Calculations on a S atom occupying a Te lattice site (site 1 of 3) in Zn$_3$HgTe$_4$ [Pmn2$_1$] (substituted fraction x = 1/16) with mBEEF (remark: doubtful: it includes the strain energy of another functional's geometry) yield a ΔE$_{sub}$ of -0.17 eV.

With MS-PBEl, we obtain for a W atom occupying a Zr lattice site in InZr$_2$N [P6$_3$/mmc] (substituted fraction x = 1/16) (remark: doubtful: it includes the strain energy of another functional's geometry) a ΔE$_{sub}$ of 3.13 eV.

With LDA, we obtain for Sn substituting for In (site 1 of 6) in In3P2Sb [Cm] (1 in 18) (remark: doubtful: it includes the strain energy of another functional's geometry) a ΔE$_{sub}$ of 0.78 eV.

Calculations on a Sb atom occupying a Pb lattice site (site 1 of 4) in Pb$_7$Se$_2$Te$_5$ [P-1] (substituted fraction x = 1/14) with HSE06 (remark: doubtful: it includes the strain energy of another functional's geometry) yield a ΔE$_{sub}$ of 1.65 eV.

Calculations on a Co atom occupying a Pd lattice site in AgPdSc [I4mm] (substituted fraction x = 1/9) with LDA (remark: doubtful: it includes the strain energy of another functional's geometry) yield a ΔE$_{sub}$ of 1.98 eV.

With vdW-DF-cx, we obtain for a Ge atom occupying an Al lattice site in AlAgSSe [I2$_1$2$_1$2$_1$] (substituted fraction x = 1/8) (remark: doubtful: it includes the strain energy of another functional's geometry) a ΔE$_{sub}$ of 2.61 eV.

With AM05, we obtain for Te substituting for As (next to 3 Ga and 1 In) in InGa2PAs2 [Cm] (1 in 12) (remark: doubtful: it includes the strain energy of another functional's geometry) a ΔE$_{sub}$ of 0.81 eV.

With PBEsol, we obtain for a Cd atom occupying a Ti lattice site in cubic Laves phase Cr$_2$Ti (substituted fraction x = 1/8) a ΔE$_{sub}$ of 2.03 eV.

Calculations on a Ni atom occupying a Cu lattice site in CuCoTi$_2$ [Fm-3m] (substituted fraction x = 1/8) with AM05 (remark: doubtful: it includes the strain energy of another functional's geometry) yield a ΔE$_{sub}$ of -0.69 eV.

With r2SCAN+D3(BJ)-ATM, we obtain for Hf substituting for Y (next to 12 Y) in CaY3 [P-6m2] (1 in 27) (remark: doubtful: it includes the strain energy of another functional's geometry) a ΔE$_{sub}$ of 0.45 eV.

Calculations on an As atom occupying a Te lattice site (3-fold site) in In$_2$Te$_3$ [Cm] (substituted fraction x = 1/21) with PBEsol yield a ΔE$_{sub}$ of 0.54 eV.

Calculations on Mg substituting for Cu in LaCuCdAs2 [P3m1] (1 in 6) with PBEsol yield a ΔE$_{sub}$ of -0.71 eV.